DFT results

| formula | space group | theory | result |
|---|---|---|---|
| D019 Mn3Ga | - | r2SCAN meta-GGA | magnetisation with non-collinear order allowed 0.00 T; stabilisation of the most favourable collinear or non-collinear magnetic structure with respect to FM 171 meV per magnetic atom |
| Fe3O2(O2)3 | R-3m | r²SCAN+U | magnetisation with non-collinear order allowed 0.24 T; net magnetization per magnetic atom after relaxation of the spin directions 0.83 Bohr magnetons |
| hexagonal FeInO3 | P63/mmc | r²SCAN+U | magnetisation with non-collinear order allowed 0.00 T; net magnetization per magnetic atom after relaxation of the spin directions 0.00 Bohr magnetons |
| MnNi2 | I41/amd | r2SCAN meta-GGA | magnetisation with non-collinear order allowed 0.90 T; stabilisation of the most favourable collinear or non-collinear magnetic structure with respect to FM 5 meV per magnetic atom |